Simulation summary

formula & space group & system & method & result \\
\hline
Ga1 O3 Sc1 & P6$_{3}$cm & - & PBE0 & volume 10.8 Å^3/atom \\
CoTi2S4 & C2/m & (31-1) surface & DFT (r2SCAN) & E$_{vac}$ − E$_{F}$ 4.92 eV \\